Calculated properties

formula; space group; functional; E_form [eV atom⁻¹]
Sc10Ge3Sb3; P-62m; r²SCAN; -0.92
La₅PtGa₂; Pbam, #55; r²SCAN; -0.68
Sc5ZrZn4; P4/mmm; r²SCAN; -0.32
PdCrF6; R-3; r2SCAN+U; -2.23
SrPd₂In₃; Cmcm, #63; r²SCAN; -0.61
Ta₄FeSi₃; I4/mcm, #140; r²SCAN; -0.55
CaNbRu2; P4/mmm; r²SCAN; -0.14
Hf5AlSn2; I4/mcm; r²SCAN; -0.45
NbRuPt; Cmcm; r²SCAN; -0.46
TlAgPu2Cl8; P2/m; r2SCAN+rVV10; -1.91
V₃B₃C; Cmcm, #63; r²SCAN; -0.77
Ti₄SnS₈; R-3m, #166; r²SCAN; -1.38
C₁₅H₁₂N₂OS; P-1, #2; r2SCAN+rVV10; -0.05
LiTlUSe3; Cmcm; r2SCAN+rVV10; -1.25
Y3Mg2In4; C2/m; r²SCAN; -0.51
YbPdPb; P-62m, #189; r²SCAN; -0.74
La₆Ni₄RuAl₃Sn; P-6m2, #187; r²SCAN; -0.53
Sn2OF2; P21/m; r2SCAN+rVV10; -1.99
KSrCu₂F₈; I-4, #82; r²SCAN; -2.54
BaGa₂Al₂; I4/mmm, #139; r²SCAN; -0.40
GdNiC2; Amm2; r²SCAN; -0.39
SrNiSnGe2; I4mm; r²SCAN; -0.41
C₆H₈AuCl₅N₄; C2/c, #15; r2SCAN+rVV10; -0.25
Sc₂PdGa₉; P4/mmm, #123; r²SCAN; -0.38
SrPtAg; P21/c; r²SCAN; -0.57
Mg₃Zr₄; P6₃/m, #176; r²SCAN; 0.04
Nd₃B₂N₄; Immm, #71; r²SCAN; -1.49
Ca₂Rh₄AuSb₃; P-4m2, #115; r²SCAN; -0.67
Cs2TlPbBr6; P21/c; r2SCAN+rVV10; -1.36
NaBiCoF6; P-31c; r2SCAN+U; -2.60
La₂IrAu; R-3m, #166; r²SCAN; -0.86
MnCu₂Zn; Pmn2₁, #31; r²SCAN; -0.07